DFT results

- bare ruthenium (0001) substrate, band of the bend of NH bonded to N and two Ru (the lower in wavenumber of 2 such; one mode per cell) at the reacting site after the step N2H4 → NHNH2* + H* (N2H4 dissociates at a bond to H), 1.0 nm² cell: DFT-PBEsol (remark: not checked against measurements; the product may have lower forms) per-cell infrared absorption intensity for light polarized normal to the surface 0.0 km/mol
- Ti2AlC in P6_3/mmc, No. 194, copper diffusing by the vacancy mechanism, on Al's site, paired with a vacancy of Al: DFT-r2SCAN (remark: not checked against measurements) solute–vacancy binding energy (positive = attractive) 0.12 eV